DFT results

Task: estimate the hybrid DFT (HSE06) result for the complex formed by a substitutional Zn impurity at the Al site and a substitutional Mg impurity at the Al site in wurtzite AlN [P6₃mc, #186] (charge -1, spin 1/2, about Cs symmetry, nucleus: Al with 4 N at 1.86 to 1.90 Å, 1.86 Å from the atom with the most spin, mean of 2 alike) (remark: the isotropic part lacks core polarization).
Answer: smallest-magnitude principal value of the ²⁷Al hyperfine tensor -23.1 MHz, ²⁷Al principal hyperfine constant A_ii (middle in magnitude) -25.1 MHz and principal ²⁷Al hyperfine coupling of largest magnitude -25.3 MHz